Computed values

MnBiSbTe₄ (R3m) by PET-OMat-S+D3(BJ) (machine-learned potential) => G_Hill 18.95 GPa, Young's modulus (Voigt–Reuss–Hill average) 48.75 GPa, C11 66.06 GPa, C12 24.39 GPa, C13 27.78 GPa, C33 51.93 GPa
NbAsP (C2/m) by PET-OMAD-S (machine-learned potential) => G_Hill 87.36 GPa, Young's modulus (Voigt–Reuss–Hill average) 216.3 GPa, Voigt-Reuss-Hill Poisson ratio ν_VRH 0.238, longitudinal sound velocity v_l (polycrystalline) 6.195 km s⁻¹, polycrystalline transverse sound velocity 3.632 km s⁻¹, Debye temperature from elastic constants 469.8 K
Na₆AsPS₄Se₄ (P1) by PET-OMAD-S (machine-learned potential) => G_Hill 9.13 GPa, Young's modulus (Voigt–Reuss–Hill average) 24.26 GPa, maximum phonon frequency at Γ (simulation cell) 525.0 cm-1, energy relative to the composition-weighted average of Na₃PS₂Se₂ and Na₃AsS₂Se₂ in their P21 forms -0.203 meV atom⁻¹
Ti3Co3Ge2Si (P-6) by MACE-MPA-0 (machine-learned potential) => G_Hill 71.85 GPa, Young's modulus (Voigt–Reuss–Hill average) 190.3 GPa, C11 252.0 GPa, C12 123.5 GPa, C13 157.3 GPa, C33 249.4 GPa